First-principles data

| Compound | Symmetry | Case | Theory | Remark | Result |
|---|---|---|---|---|---|
| Zr2SnS6 | No. 12 | - | r²SCAN+rVV10 | - | volume per atom 23 Å³ per atom |
| Ti2CrSn4 | No. 40 | - | r²SCAN | - | formation energy from the elements -0.1 eV atom⁻¹ |
| rock-salt HfC | - | - | r²SCAN | - | volume per atom 12 Å³ per atom |
| ZnGa2ZrN4 | P3m1 | no spin | r²SCAN | - | volume per atom 12 Å³ per atom |
| BaSrZrO4 | No. 8 | - | r²SCAN | - | volume per atom 16 Å³ per atom |
| Na3FeAs2 | Ibam | (110) surface | r²SCAN | - | surface energy σ 0.5 J/m2 |
| ScSBr | No. 59 | - | r²SCAN+rVV10 | - | G-modulus 22 GPa; modulus of elasticity 52 GPa |
| V4PtGa3 | P-4m2 | - | r²SCAN | - | volume per atom 14 Å³ per atom |
| PrScSiO5 | C2/c | - | r²SCAN | 4f levels left out | calculated band gap 4.9 eV |
| MnAlSiPS3 | P3m1 | - | r²SCAN+rVV10 | - | volume per atom 20 Å³ per atom |
| CuPdO2 | No. 98 | - | r²SCAN+U | - | calculated smallest direct gap 1.30 eV |
| SrInRhO4 | No. 26 | - | r²SCAN | - | volume per atom 12 Å³ per atom |
| YZrO2N | P-3m1 | - | HSE06 | - | calculated band gap 3.2 eV |
| Zr3O2 | Amm2 | - | r²SCAN | - | formation energy from the elements -2.3 eV atom⁻¹ |
| CrRu3Ga2 | P-3m1 | double counting: fixed, kelvin: 600 | PBEsol+DMFT at 600 K with a fixed double counting, paramagnetic | - | DMFT spectral gap in the paramagnetic state 0.0 eV; long-time local moment from DMFT 2.30 Bohr magnetons; equal-time local moment from DMFT 2.81 Bohr magnetons |
| AlN | No. 223 | - | derived from G0W0 from HSE06 | - | G0W0 correction to the HSE06 band gap 1.18 eV |
| IrWSe5 | P21 | - | r²SCAN+rVV10 | - | volume per atom 23 Å³ per atom |
| Zn3CoTaN4 | P-42m | - | r²SCAN | - | net magnetic moment μ 0.0 Bohr magnetons per atom |
| Cu15Fe3Sc16AlTiO38N | No. 8 | - | r²SCAN+U | the magnetic order is undecided | net magnetic moment μ 0.1 Bohr magnetons per atom |
| CrXeF6 | No. 14 | - | r²SCAN+U+rVV10 | - | formation energy from the elements -1.9 eV atom⁻¹ |
| Ni2SnO5 | Cc | - | r²SCAN+U+rVV10 | - | formation energy from the elements -1.2 eV atom⁻¹ |
| YFe2RuB2 | No. 166 | - | r²SCAN | - | bulk modulus K 178 GPa |
| Au5Ge3F | No. 1 | - | PBEsol | - | volumetric mass density 12.08 g/cm3; density of states at the Fermi energy 0.29 per eV per atom |
| BaAgZnO3 | No. 63 | - | r²SCAN | - | formation energy from the elements -1.6 eV atom⁻¹ |
| La4SbO4I | P-1 | - | r²SCAN+D4 | - | G-modulus 34 GPa; modulus of elasticity 88 GPa |
| Fe3GaC | No. 166 | - | r²SCAN | - | maximum on-site magnetic moment 2.29 Bohr magnetons; μ0M 0.00 T; Fermi-level spin polarization magnitude 0.00 %; lowest energy among non-FM spin configurations, referenced to FM -117 meV per magnetic atom |
| TiV4W3 | No. 115 | - | r²SCAN | - | G-modulus 66 GPa; modulus of elasticity 178 GPa |
| Ga2V5S8 | No. 1 | - | r²SCAN | - | bulk modulus K 70 GPa |
| LiCaAs | No. 129 | (001) surface | r²SCAN | - | surface energy σ 0.6 J/m2 |
| ScHfC2N5 | No. 2 | - | HSE06+D3 | - | calculated smallest direct gap 2.89 eV; volumetric mass density 5.78 g/cm3 |
| Sr4CaTi4VN10 | P21/m | - | r²SCAN | - | formation energy from the elements -1.5 eV atom⁻¹ |
| Zn3In2O4 | No. 164 | no spin | r²SCAN | - | volume per atom 15 Å³ per atom |